Calculated properties

| Formula | Space group | Case | Method | Remark | Result |
|---|---|---|---|---|---|
| HfTaNb<sub>4</sub>B<sub>8</sub> | C2/m, monoclinic | - | PBEsol | - | heat of formation -0.9 eV per atom |
| FeNb2O6 | C2/m | (001) surface, 17.9 Å film | HISS | - | conduction band minimum below the vacuum level 1.9 eV |
| La<sub>3</sub>Ni<sub>4</sub>Ga<sub>2</sub> | C2/m, monoclinic | Cd<sub>Ga</sub> defect, 1 of 6 replaced | LDA | - | electronic density of states near the Fermi level (within about 0.4 eV) 0.796 states/eV per atom |
| ordered In<sub>0.6</sub>Ga<sub>0.4</sub>N | Imm2, orthorhombic | - | PBEsol | - | calculated HOMO-LUMO gap 0.116 eV |
| Ti<sub>2</sub>MoAu | P4/mmm, tetragonal | - | MACE-MPA-0 (machine-learned potential) | - | lowest optical phonon frequency at Γ (imaginary shown as negative) 107.9 cm-1 |
| Ba<sub>2</sub>NiBiO<sub>6</sub> | Fm-3m, cubic | Ge<sub>Ni</sub> defect, 1 of 4 replaced | PBEsol | - | ΔE<sub>sub</sub> -3.2 eV |
| RbLiSiF<sub>6</sub> | P312, trigonal | F<sub>i</sub> (q = 0) defect, 27-atom supercell | PBEsol | - | calculated largest gap near E<sub>F</sub> 7.208 eV; calculated HOMO-LUMO gap 0.221 eV |
| n = 2 Ruddlesden–Popper Sr<sub>3</sub>Ti<sub>2</sub>O<sub>7</sub> | - | Sn<sub>Ti</sub> defect, 1 of 8 replaced | r²SCAN | - | lattice parameter a 3.923 Å; cell length c 20.39 Å; average distance from the dopant site to its 6 nearest neighbors 2.024 Å; ΔV/V (per-atom volumes) 1.282 % |
| Y<sub>6</sub>Ga<sub>2</sub>Al | P-62m, hexagonal | (10-10) facet, 20.2 Å thin film | PBEsol | - | surface energy 1.1 J/m2 |
| ScPt<sub>2</sub>Zn<sub>3</sub> | P6/mmm, hexagonal | Zn<sub>Pt</sub> (q = 0) defect, 36-atom supercell | HISS | - | electronic density of states near the Fermi level (within about 0.4 eV) 0.380 states/eV per atom |
| Rb<sub>2</sub>CuVS<sub>4</sub> | Fddd, orthorhombic | (010) facet, 9.9 Å thin film | HSE06 | - | ionisation energy 4.9 eV |
| InAl<sub>5</sub>N<sub>5</sub>As | P3m1, trigonal | C<sub>N</sub> defect (site 1 of 5), 1 of 15 replaced | PET-OMat-S (machine-learned potential) | - | ΔE<sub>sub</sub> 2.2 eV |
| BaSbGaS4 | P21/m | Br substituting for S (site 1 of 3), 1 in 16 | B3PW91 | doubtful | net μ<sub>spin</sub> per cell 1 Bohr magnetons |
| ScZrGa4 | Imm2 | (010) surface, 9.8 Å film | r²SCAN | - | workfunction 4.3 eV |
| TiV<sub>5</sub>Sn<sub>2</sub> | P-4m2, tetragonal | - | HSE06 | - | electronic density of states near the Fermi level (within about 0.4 eV) 0.913 states/eV per atom |
| HfSnPtS2Se4 | Cm | - | r2SCAN+D3(BJ) | doubtful | directionally averaged hole effective mass (harmonic mean) 0.904 m_e |